First-principles data

CsCl-type CsI (Pm-3m), neutral I interstitial, 32-atom cell by PBE => largest spin moment on one atom 0.228 μB
Ru2Ba3KO9 (#194), neutral Ru vacancy, 30-atom simulation cell by PBE => largest spin moment on one atom 1.078 μB